Simulation summary

| Crystal | System | Theory | Remark | Result |
|---|---|---|---|---|
| ferroelectric o-phase (Pca21) HfO$_2$ (001) layer between two grounded Ta (110) contacts | 8 cation layers thick, bcc Ta strained to match the film, single domain with abrupt interfaces, polarization relative to cubic fluorite | r2SCAN+rVV10 | not checked against measurements | out-of-plane polarization change ΔP$_z$ from cubic fluorite to the film-center structure at zero field 60.0 μC/cm²; electric displacement at the centre of the film 61.2 μC/cm²; out-of-plane strain ε$_{zz}$ in the middle of the film (vs. bulk at the same in-plane lattice constants) -0.3 %; mean out-of-plane polar cation–anion displacement δ$_z$ in the bulk crystal 0.29 Å |
| monoclinic P21/c Hf$_{0.5}$Zr$_{0.5}$O$_2$ (001) film sandwiched between short-circuited W(110) electrodes | 8 cation planes thick, ordered alloy, clamped to the polar phase's lattice, twofold axis a along the polar phase's long axis, bcc W strained to fit the film, abrupt single-domain model | r2SCAN+rVV10 | not checked against measurements | out-of-plane polarization change ΔP$_z$ from cubic fluorite to the film-center structure at zero field 0.0 μC/cm²; electric displacement at the centre of the film 0.0 μC/cm²; out-of-plane strain ε$_{zz}$ in the middle of the film (vs. bulk at the same in-plane lattice constants) 0.4 % |
| shorted parallel-plate capacitor made of (0001)-oriented WZ Al$_{0.67}$Sc$_{0.33}$N and (001)-oriented, iridium-terminated IrAl electrodes | film thickness: 8 cation planes, alloy order: zigzag minority-cation chains, electrodes: CsCl-type IrAl strained to the film, interfaces: abrupt, single domain | r2SCAN+rVV10 | not checked against measurements; the electrode is strained by up to 5.7% | out-of-plane polarization P$_z$ of the film's central structure, evaluated at zero field with the nonpolar layered hexagonal phase as the reference 103.5 μC/cm²; electric displacement at the centre of the film 102.1 μC/cm²; out-of-plane strain ε$_{zz}$ in the middle of the film (vs. bulk at the same in-plane lattice constants) -0.3 % |
| monoclinic P21/c ZrO$_2$ (001) film sandwiched between short-circuited Mo(110) electrodes | 8 cation planes thick, clamped to the polar phase's lattice, twofold axis a along the polar phase's long axis, bcc Mo strained to fit the film, abrupt single-domain model | r2SCAN+rVV10 | not checked against measurements | out-of-plane polarization change ΔP$_z$ from cubic fluorite to the film-center structure at zero field 0.5 μC/cm²; electric displacement at the centre of the film 0.6 μC/cm²; out-of-plane strain ε$_{zz}$ in the middle of the film (vs. bulk at the same in-plane lattice constants) 0.4 % |
| ferroelectric o-phase (Pca21) Hf$_{0.5}$Zr$_{0.5}$O$_2$ (001) layer between two grounded Mo (110) contacts | 8 cation planes thick, ordered alloy, bcc Mo strained to fit the film, abrupt single-domain model, polarization counted from cubic fluorite, with Nb in place of all the outermost cations and 1/2 O added for each outermost cation at its top interface, polarized away from the top interface | r2SCAN+rVV10 | not checked against measurements | out-of-plane polarization change ΔP$_z$ from cubic fluorite to the film-center structure at zero field 48.6 μC/cm²; electric displacement at the centre of the film 47.0 μC/cm²; out-of-plane strain ε$_{zz}$ in the middle of the film (vs. bulk at the same in-plane lattice constants) 0.1 %; mean out-of-plane polar cation–anion displacement δ$_z$ in the bulk crystal 0.29 Å |
| shorted parallel-plate capacitor made of (0001)-oriented WZ AlN and (111)-oriented, carbon-terminated TiC electrodes | single-domain slab with 8 cation planes, TiC in the NaCl structure strained to fit it, atomically abrupt interfaces | r2SCAN+rVV10 | not checked against measurements | out-of-plane polarization P$_z$ of the film's central structure, evaluated at zero field with the nonpolar layered hexagonal phase as the reference 141.6 μC/cm²; electric displacement at the centre of the film 148.0 μC/cm²; out-of-plane strain ε$_{zz}$ in the middle of the film (vs. bulk at the same in-plane lattice constants) 0.5 %; mean out-of-plane polar cation–anion displacement δ$_z$ in the bulk crystal 0.59 Å |
| wurtzite-phase Al$_{0.75}$Sc$_{0.25}$N (0001) layer between two grounded Zr (0001) contacts | hcp zirconium contacts strained to fit a film 8 cation layers thick, ordered alloy with the less common cation in zigzag chains, single polarization domain | r2SCAN+rVV10 | not checked against measurements; an interface reacted | out-of-plane polarization P$_z$ of the film's central structure, evaluated at zero field with the nonpolar layered hexagonal phase as the reference 120.9 μC/cm²; electric displacement at the centre of the film 123.4 μC/cm²; out-of-plane strain ε$_{zz}$ in the middle of the film (vs. bulk at the same in-plane lattice constants) 0.4 % |
| a shorted capacitor of polar (Pca21) Hf0.5Zr0.5O2 (001) between O-ended RuO2(100) electrodes | 8 cation planes thick, ordered alloy, rutile RuO2 strained to fit the film, abrupt single-domain model, polarization counted from cubic fluorite | r2SCAN+rVV10 | not checked against measurements; the film became distorted at an interface | out-of-plane polarization change ΔP$_z$ from cubic fluorite to the film-center structure at zero field 34.8 μC/cm²; out-of-plane strain ε$_{zz}$ in the middle of the film (vs. bulk at the same in-plane lattice constants) 0.4 %; mean out-of-plane polar cation–anion displacement δ$_z$ in the bulk crystal 0.29 Å |
| shorted parallel-plate capacitor made of (0001)-oriented WZ Al$_{0.67}$Sc$_{0.33}$N and (111)-oriented, titanium-terminated TiN electrodes | 8-cation-layer film, minority cations ordered in zigzag chains, NaCl-type TiN electrodes strained to the film's lattice, monodomain, sharp interfaces | r2SCAN+rVV10 | not checked against measurements; the electrode is strained by up to 5.6% | out-of-plane polarization P$_z$ of the film's central structure, evaluated at zero field with the nonpolar layered hexagonal phase as the reference 112.4 μC/cm²; electric displacement at the centre of the film 115.4 μC/cm²; out-of-plane strain ε$_{zz}$ in the middle of the film (vs. bulk at the same in-plane lattice constants) 0.8 % |
| wurtzite Al$_{0.67}$Sc$_{0.33}$N(0001) capacitor with short-circuited Mo(110) electrodes | 8 cation planes thick, ordered alloy with zigzag chains of the rarer cation, bcc Mo strained to fit the film, abrupt single-domain model, with 2/3 N added for each outermost cation at its top interface, polarized away from the top interface | r2SCAN+rVV10 | not checked against measurements; an electrode reconstructed | out-of-plane polarization P$_z$ of the film's central structure, evaluated at zero field with the nonpolar layered hexagonal phase as the reference 104.0 μC/cm²; electric displacement at the centre of the film 102.8 μC/cm²; out-of-plane strain ε$_{zz}$ in the middle of the film (vs. bulk at the same in-plane lattice constants) -0.2 % |
| wurtzite GaN(0001) capacitor with short-circuited Ag(111) electrodes | film thickness 8 cation planes, face-centered cubic silver strained in-plane to match the film, atomically sharp interfaces, single-domain state | r2SCAN+rVV10 | not checked against measurements | out-of-plane polarization P$_z$ of the film's central structure, evaluated at zero field with the nonpolar layered hexagonal phase as the reference 131.5 μC/cm²; electric displacement at the centre of the film 129.0 μC/cm²; out-of-plane strain ε$_{zz}$ in the middle of the film (vs. bulk at the same in-plane lattice constants) -0.4 %; mean out-of-plane polar cation–anion displacement δ$_z$ in the bulk crystal 0.64 Å |
| wurtzite AlN(0001) capacitor with short-circuited Cu(001) electrodes | film thickness 8 cation planes, face-centered cubic copper strained in-plane to match the film, atomically sharp interfaces, single-domain state | r2SCAN+rVV10 | not checked against measurements; the electrode is strained by up to 6.4% | out-of-plane polarization P$_z$ of the film's central structure, evaluated at zero field with the nonpolar layered hexagonal phase as the reference 132.8 μC/cm²; electric displacement at the centre of the film 130.7 μC/cm²; out-of-plane strain ε$_{zz}$ in the middle of the film (vs. bulk at the same in-plane lattice constants) -0.2 % |
| short-circuited NiAl/BaTiO$_3$/NiAl (001) heterostructure with Ni-terminated NiAl and with BaTiO$_3$ in the tetragonal P4mm phase | 17-cation-layer film, TiO$_2$ termination, CsCl-structured NiAl strained to the film lattice, abrupt monodomain model | r2SCAN+rVV10 | not checked against measurements; carriers spilled into the film in r2SCAN+rVV10, so barriers and fields reflect a pinned band edge, not the interface | out-of-plane zero-field polarization of the structure at the film center 27.2 μC/cm²; electric displacement at the centre of the film 26.6 μC/cm² |
| a shorted capacitor of wurtzite GaN (0001) between Cr(110) electrodes | 8 cation planes thick, bcc Cr strained to fit the film, single domain | r2SCAN+rVV10 | not checked against measurements; an interface reacted; carriers spilled into the film in r2SCAN+rVV10, so barriers and fields reflect a pinned band edge, not the interface | out-of-plane polarization P$_z$ of the film's central structure, evaluated at zero field with the nonpolar layered hexagonal phase as the reference 137.3 μC/cm² |
| a shorted capacitor of polar (Pca21) HfO2 (001) between Zr-ended ZrN(111) electrodes | 8 cation planes thick, rock-salt ZrN strained to fit the film, abrupt single-domain model, polarization counted from cubic fluorite | r2SCAN+rVV10 | not checked against measurements; the electrode is strained by up to 6.9% | out-of-plane polarization change ΔP$_z$ from cubic fluorite to the film-center structure at zero field 50.4 μC/cm²; electric displacement at the centre of the film 49.0 μC/cm²; out-of-plane strain ε$_{zz}$ in the middle of the film (vs. bulk at the same in-plane lattice constants) 0.1 % |
| tetragonal (P4mm) KNbO$_3$(001) sandwiched between short-circuited Pd(001) electrodes | 17 cation planes thick, ending in KO, fcc Pd strained to fit the film, abrupt single-domain model | r2SCAN+rVV10 | not checked against measurements | out-of-plane zero-field polarization of the structure at the film center 28.7 μC/cm²; electric displacement at the centre of the film 27.6 μC/cm²; out-of-plane strain ε$_{zz}$ in the middle of the film (vs. bulk at the same in-plane lattice constants) -0.8 %; mean out-of-plane polar cation–anion displacement δ$_z$ in the bulk crystal 0.14 Å |